Calculated properties

bismuth indium sulfide (Bi3In5S12) in #12; HSE06+SOC; undoped conductivity over relaxation time (best conducting, 900 K) 0.00012 ×10¹⁸ per Ω m s; undoped conductivity over relaxation time (second, 900 K) 2.3e-05 ×10¹⁸ per Ω m s; undoped conductivity over relaxation time (third, 900 K) 8.1e-06 ×10¹⁸ per Ω m s
r-BS in #166, electrons in the conduction band; HSE06+SOC; Seebeck coefficient at 600 K (doping 1e+18 per cm³) -721 μV/K; Seebeck coefficient at 600 K (doping 1e+19 per cm³) -523 μV/K; Seebeck coefficient at 600 K (doping 1e+20 per cm³) -326 μV/K; Seebeck coefficient at 600 K (doping 1e+21 per cm³) -138 μV/K